Simulation summary

r²SCAN+U predicts that NaMnAlF6 in P-31c, trigonal has a Mn 3d orbital occupancy per atom of 5.1, a VBM-referenced center of mass of the occupied Mn 3d partial DOS of -1.26 eV, an Al 3p orbital occupancy per atom of 0.5, a VBM-referenced center of mass of the occupied Al 3p partial DOS of -5.09 eV, a F 2p orbital occupancy per atom of 5.7 and a VBM-referenced center of mass of the occupied F 2p partial DOS of -3.76 eV.
r2SCAN meta-GGA gives LaRu2GeP in I4mm, tetragonal an ε″ (interband, 3 eV) of 12 and an ε″ (interband, 5 eV) of 10.